First-principles data

1. C4H3N3 (Pc), +1.5% uniaxial strain along [001]: HSE06+D3 calculated band gap Eg 5.45 eV
2. RhPt6Ag3 (P3m1): PBEsol volume 15.3 Å3/atom
3. Fe2PtTi3 (P4/mmm): rSCAN ΔEf -0.43 eV/atom
4. AuBiSn (I4mm): LDA density of states within about 0.2 eV of the Fermi energy 0.427 states/eV per atom
5. AuCaMg3 (I4mm): LAK (remark: doubtful: it includes the strain energy of another functional's geometry) ΔEf -0.31 eV/atom
6. Cu2InGa4 (C2/m), +1.5% biaxial strain in the (100) plane: r2SCAN maximum distance from Ga to its first-shell neighbors 3.149 Å, perpendicular strain ε⊥ along the (100) normal -1.250 %
7. LiBa2RuO6 (Fm-3m): PBEsol volume 12.7 Å3/atom
8. cubic BaO3Zr: MS2 conduction-band effective mass 0.50 m_0
9. LaSc6InN8 (C2/m): PET-OMat-S+D3(BJ) (machine-learned potential) lowest optical-branch frequency at the BZ center (negative for an imaginary mode) -195.7 1/cm
10. La2YIn3S6 (C2/m), +1.5% biaxial strain in the (010) plane: HSE06 (remark: doubtful) conduction-band effective mass 1.65 m_0
11. C52H46O4 (P-1): SCC-DFTB+LJ (tight binding) calculated direct gap Eg,dir 2.235 eV
12. Cu3VSSe3 (R3m): r2SCAN θD from the mean sound velocity 266.1 K